First-principles data

formula, symmetry, case, theory, remark, result
(010)-oriented Pd2NiTe2 surface, Ibam, 16.9 Å thick film, PBEsol, -, surface energy per unit area 0.30 J/m2
Mo3Al8, C2/m, "Re_Mo defect (12-fold site), substituted fraction x = 1/9", r²SCAN+SOC, doubtful: it includes the strain energy of another functional's geometry, ΔE_sub 0.80 eV
HfTe5, Cmcm, "Sn substituting for Hf, 1 in 6", r²SCAN+rVV10, -, calculated ε(lowest unoccupied) − ε(highest occupied) 0.000 eV
(10-10)-oriented BaMgCu2 surface, P63/mmc, 7.8 Å thick film, HSE06, -, calculated E_gap 0.00 eV
NiNb2S4Se2, C2/m, -, r2SCAN, -, density of states within about 0.4 eV of the Fermi energy 0.162 states/eV per atom
Ra2ZrO4, I4/mmm, -, HSE06, -, E_f -3.07 eV per atom
Cr2Pd6Ni, Fmmm, -, PET-OMat-S (machine-learned potential), not the ground state, volume per atom 14.3 Å³/atom
NaAgPbSe2, P2/c, -, r2SCAN, -, volume per atom 27.5 Å³/atom
TlHF2, -, "(100) film, about 9 Å thick (on the ordered crystal's own axes), with Br for the outermost F", PBEsol, -, electron affinity (EA) 4.66 eV
TaSn4Se10, P-3m1, -, r²SCAN+SOC, -, density of states within about 0.4 eV of the Fermi energy 0.196 states/eV per atom
LaFe2, Fd-3m, "neutral V_La defect, calculated in a cell of 24 atoms", PBEsol, -, average displacement of first-nearest-neighbor atoms away from the defect site -0.079 Å; greatest distance moved by any host atom 0.539 Å
BaMgIn3, I-4m2, -, r²SCAN+D3(BJ), -, volume per atom 28.9 Å³/atom
(10-10)-oriented Y3AuAl3Si2 surface, P-62m, 12.0 Å thick film, r2SCAN, -, density of states within about 0.2 eV of the Fermi energy 0.408 states/eV per atom
ZrVTe4, -, "neutral Zr vacancy in a sheet, 36-atom cell, from the pure elements", GAM, doubtful: it includes the strain energy of another functional's geometry, formation energy E_f 2.78 eV
BaPt2, Fd-3m, "Fe substituting for Pt, 1 in 16", r2SCAN, -, "cell parameter a 7.993 Å; doped-site bond distance d_avg, averaged over the 6 nearest neighbours 2.712 Å; relative variation of the volume per atom 0.114 %"
CaAg2In5, Immm, "Zn_Ag defect, substituted fraction x = 1/6", HSE06, -, density of states within about 0.4 eV of the Fermi energy 0.273 states/eV per atom
tetragonal BaMoO4, -, "Pd_Mo defect, substituted fraction x = 1/4", PBEsol, -, ΔE_sub 10.79 eV
BaGa2Ge2, Cmcm, "neutral Ge_i defect, calculated in a cell of 30 atoms", PBEsol, -, density of states within about 0.4 eV of the Fermi energy 0.256 states/eV per atom
ZrTi2N3, P-3m1, "neutral V_Ti defect (site 3 of 3), calculated in a cell of 48 atoms", r²SCAN+rVV10, -, density of states within about 0.4 eV of the Fermi energy 0.347 states/eV per atom
(100)-oriented Rb4GaI5 surface, I4, 11.2 Å thick film, r2SCAN, -, electron affinity (EA) 1.49 eV
In4Al4As3Sb5, Fmm2, "neutral V_Al defect (next to 2 As and 2 Sb), 32-atom supercell, elemental reference states", r2SCAN, -, formation energy E_f 3.13 eV
InMnVF6, P312, "(11-20) surface, 8.2 Å film", r2SCAN, -, electron affinity (EA) 4.21 eV
(110)-oriented Hf2TiRh3 surface, P4/mmm, 8.7 Å thick film, r²SCAN+SOC, -, workfunction 4.12 eV
Sc3O, P63/mcm, "neutral V_O defect, 24-atom cell, O-rich growth conditions", SevenNet-l3i5 (machine-learned potential), -, formation energy E_f 6.51 eV
CrRu2Sn, R-3m, "Fe_Cr defect, substituted fraction x = 1/8", r2SCAN, -, "cell parameter a 4.379 Å; unit cell dimension c 10.71 Å; doped-site bond distance d_avg, averaged over the 8 nearest neighbours 2.685 Å; relative variation of the volume per atom 0.013 %"
Pb4Sn4S2Te3Se3, P2/m, -, PET-MAD-S 1.6 (machine-learned potential), -, E_f -0.47 eV per atom
InAsS4, I-4, "Ga_In defect, substituted fraction x = 1/5", HSE06, doubtful: it includes the strain energy of another functional's geometry, ΔE_sub -0.25 eV
Pd2Pt2Ni4SiGe3, Pm, -, r2SCAN, -, mean bond length at the Ge site for 9-fold coordination 2.504 Å; mean bond length at the Si site for 9-fold coordination 2.445 Å
Cu2CdGeSe3Te, Cm, "P substituting for Te, 1 in 4", HSE06, doubtful: it includes the strain energy of another functional's geometry, ΔE_sub 1.20 eV
UNI, P4/nmm, "nanosheet, 2 monolayers", HSE06+D3(BJ), -, ionization potential 4.81 eV
ZrPt2Se4Te2, P3m1, "neutral Zr-on-Pt antisite (next to 3 Se and 3 Te), 36-atom cell, from the pure elements", HSE06+D3(BJ), doubtful: it includes the strain energy of another functional's geometry, formation energy E_f -1.74 eV
CuRu5Pt2Zn2, C2, -, HSE06, -, volume per atom 13.7 Å³/atom